First-principles data

Within LDA on r2SCAN+rVV10 geometries, a polar o-phase (Pca21) HfO2 (111) film with 6 layers of metal ions and vacuum on both sides (polar axis c, with 1 × (OH⁻ added on the positive face and H⁺ added on the negative face), doped with 2 N for O and 1 O vacancy per 45 Å² cell, dopants in the outermost cation layer at the polarization's positive face) (remark: the same calculation in r2SCAN+rVV10 missed its lab check; includes a lasting rearrangement of the host; the doped film is only metastable with the dopants in the middle) is found to have a dopant segregation energy with respect to the film centre (negative if favourable) of -0.982 eV per N.
an unsupported 6-cation-layer Hf0.5Zr0.5O2 (101) slab cleaved from the tetragonal P42/nmc phase (indexed on a 3.6 × 3.6 × 5.2 Å cell, Hf and Zr in alternate planes, bare, doped with 1 N for O and 1 F for O per 45 Å² cell, dopants in the second cation layer) was studied in one-shot HSE06 on r2SCAN+rVV10 orbitals and geometries (remark: the same calculation in r2SCAN+rVV10 missed its lab check; the doped film is only metastable; the doped film is only metastable with the dopants in the middle), where its dopant segregation energy with respect to the film centre (negative if favourable) equals -0.511 eV per N.